DFT results

With r2SCAN+rVV10 and r2SCAN, we obtain for GaPSe₃S in P1, no. 1 a frequency ω of the strongest infrared-active mode of 509 cm-1, an absolute infrared intensity of the most intense band of 381 km/mol, a total integrated IR intensity of 1631 km/mol and a max. polar LO freq. of 531 cm-1.
Calculations on MgCr₂Sb₂(PO₄)₄ in P1̄, no. 2 with r2SCAN+U and HSE06 yield an electronic dielectric constant of 3.00, a phonon contribution to the static permittivity of 9.11, a n of 1.73, a birefringence magnitude of 0.098, a reflectance in the transparent region below the gap of 0.072 and a clamped-ion polarisability of 32.6 Å³ per formula unit.
Calculations on In2AlAsSe3 in Cm (at 300 K) with r2SCAN+rVV10 yield a frequency at 50% cumulative lattice thermal conductivity for 100 nm grains of 50 cm-1 and a frequency at 90% cumulative lattice thermal conductivity for 100 nm grains of 102 cm-1.
With r2SCAN, we obtain for LuGaO₃ in P6₃cm, no. 185 an E_form of -2.99 eV per atom.